Calculated properties

Within MS-B86bl, LiPt2Mn (Fm-3m) (remark: not the ground state) is found to have a density of states within about 0.2 eV of the Fermi energy of 0.372 states/eV per atom, a ⟨v_F⟩ of 5.554 10⁵ m/s, a spin polarization near E_F of 25.72 % and a largest atomic spin magnetic moment of 3.842 Bohr magnetons.
CuAu-type In0.5Ga0.5P was studied in SevenNet-l3i5 (machine-learned potential), where its elastic constant C44 equals 44.79 GPa, its ν_H equals 0.248, its Vickers hardness (empirical model) equals 5.713 GPa, its polycrystalline longitudinal sound velocity equals 5.097 km s⁻¹, its aggregate shear-wave velocity V_S equals 2.950 km s⁻¹ and its Debye temperature from elastic constants equals 340.2 K.
Within PET-OMAD-S (machine-learned potential), Sc2IrCu (Fm-3m) is found to have a V/N of 16.3 Å^3/atom.
Within DFT-r2SCAN, Cu3Ni2Pt (Amm2) is found to have a V/N of 11.9 Å^3/atom.
Within MACE-MPA-0 (machine-learned potential), Fe3MnSi4 (R3) is found to have a V/N of 11.0 Å^3/atom.
Within LAK, ordered Si0.5Ge0.1Sn0.4 (R3m) (remark: doubtful: it includes the strain energy of another functional's geometry) is found to have a ΔE_f of 0.16 eV atom⁻¹.
Ti2Sn3SSe9 (P3m1) was studied in r2SCAN+rVV10, where its ΔE_f equals -0.77 eV atom⁻¹.
Within MACE-MPA-0 (machine-learned potential), V4O9 (Pnma) (+1.5% uniaxial strain along [010]) is found to have an E(ε) − E(0) of 0.948 meV per atom and a σ (uniaxial, tension positive) of 1.565 GPa.
Within DFT-PBEsol, RuGaH6 (R-3) is found to have a V/N of 7.2 Å^3/atom.
Ta3SBr7 (Cm) (-3% uniaxial strain along [010]) was studied in r2SCAN+D3(BJ), where its cell parameter a equals 12.37 angstrom, its b equals 6.875 angstrom, its cell parameter along the c axis equals 8.803 angstrom, its mass density equals 6.947 g cm⁻³, its ⟨d_NN⟩ equals 2.543 angstrom and its min. Ta–1NN distance equals 2.389 angstrom.
Within DFT-r2SCAN, Al2In3BP6 (P3m1) (at 4.5 GPa) (remark: doubtful: the gap is so narrow that the bands may be crossed or inverted) is found to have a theoretical lowest direct bandgap of 0.108 eV.
Within HSEsol, UAuSb2 (P4/nmm) (+1% biaxial strain in the (001) plane) is found to have a theoretical band gap of 0.00 eV.
CoFeBi2O8 (Cmmm) was studied in DFT-PBEsol, where its V/N equals 11.7 Å^3/atom.
In8NAs4Sb3 (R3m) was studied in vdW-DF3-opt2, where its density of states within about 0.4 eV of the Fermi energy equals 0.116 states/eV per atom.
Cu4Cd3Rh (I4/mmm) was studied in HISS, where its density of states within about 0.2 eV of the Fermi energy equals 0.244 states/eV per atom.
Within DFT-r2SCAN, MnFe5CoGe (P2/m) (+3% biaxial strain in the (100) plane, other dimensions held) is found to have a net spin moment of 2.28 μB/atom.
Sc3Au2Al4 (C2/m) was studied in DFT-PBEsol, where its density of states within about 0.2 eV of the Fermi energy equals 0.690 states/eV per atom.
Within DFT-r2SCAN, Pt3NiZr4Ge4 (Pm) (+1.5% uniaxial strain along [010]) is found to have a V/N of 16.8 Å^3/atom.
Within GFN1-xTB (tight binding), ZrSe3 (P21/m) (+3% biaxial strain in the (001) plane, other dimensions held) is found to have an E(ε) − E(0) of 15.62 meV per atom and a ⟨σ_∥⟩ (tension positive) of 3.498 GPa.
C14H14N4O4 (P-1) (at 2 GPa) was studied in G0W0+BSE, where its binding energy E_b of the lowest-energy direct exciton equals 2.314 eV and its E_X (lowest bright state) equals 3.075 eV.
Ir2FeV (Pmmm) was studied in AM05, where its density of states within about 0.2 eV of the Fermi energy equals 1.062 states/eV per atom, its ⟨v_F⟩ equals 3.391 10⁵ m/s, its spin polarization near E_F equals -0.90 % and its largest atomic spin magnetic moment equals 2.131 Bohr magnetons.
Within PET-OMat-S+D3(BJ) (machine-learned potential), Mo3S4Te2 (P3m1) (-1% biaxial strain in the (0001) plane) is found to have an E(ε) − E(0) of 3.051 meV per atom and a ⟨σ_∥⟩ (tension positive) of -2.464 GPa.
Al2Ga5As4Sb3 (R3m) was studied in DFT-PBEsol, where its ΔE_f equals -0.21 eV atom⁻¹.
Within DFT-PBEsol, wurtzite-derived Mg2PN3 (+2.4% biaxial strain in the (100) plane) is found to have a reciprocal of the direction-averaged inverse hole effective mass of 1.195 m_0 and a ⟨σ_∥⟩ (tension positive) of 6.691 GPa.